crystal	space group	system	method	remark	result
La8GaBi5	I-4	-	r2SCAN meta-GGA	-	Curie temperature 167 K; mean field temperature 241 K; Curie Weiss temperature 241 K; magnon bandwidth 416 meV
orthorhombic Ca₂Co₃Ir₂B₄	Fmmm, No. 69	Mössbauer hyperfine parameters of 193Ir	r2SCAN meta-GGA	-	quadrupole splitting (Ir) 3.62 mm/s; field gradient Vzz (Ir) 23.4 ×10²¹ V/m²; field gradient's asymmetry (Ir) 0.17
NbSeBr3	P2/c	-	r2SCAN + spin-orbit coupling	The undoped crystal's own electrons and holes change the coefficient by 10 μV/K or more up to 10¹⁹ per cm³ at 900 K, and the second set's often at heavier doping and lower temperature too. Those values hang on the gap, and on giving electrons and holes the same relaxation time. r2SCAN usually makes a gap too narrow. HSE06 gives these bands a gap of 1.68 eV	undoped Seebeck coefficient (third, 600 K) 17 μV/K; undoped Seebeck coefficient (third, 900 K) 1 μV/K
tetragonal ordered Ni₇Ga₀.₅Al₀.₅	P4/mmm, No. 123	-	r2SCAN + spin-orbit coupling	-	magnetic anisotropy constant 0.14 MJ/m³; magnetic anisotropy energy 0.013 meV per magnetic atom; magnetic anisotropy field 0.63 T; magnetic hardness parameter 0.74; bound on the energy product 66 kJ/m³
tetragonal BaSr₃Bi₂O	I4mm, No. 107	-	HSE06 + spin-orbit coupling	-	undoped conductivity over relaxation time (a, 300 K) 3.9e-06 ×10¹⁸ per Ω m s; undoped conductivity over relaxation time (c, 300 K) 3.1e-07 ×10¹⁸ per Ω m s
V2Pd9Au	P4/mmm	-	r2SCAN meta-GGA	-	field gradient Vzz (Au) 4.74 ×10²¹ V/m²; field gradient's asymmetry (Au) 0.00
trigonal Eu₂(CN₂)F₂	P3̄m1, No. 164	-	r2SCAN+U	-	mean field temperature 5.5 K; Curie Weiss temperature 5.5 K
orthorhombic CoGaAl₂	Cmcm, No. 63	-	r2SCAN meta-GGA	-	lowest plasmon 16.53 eV; width of hyperbolic range 0.00 eV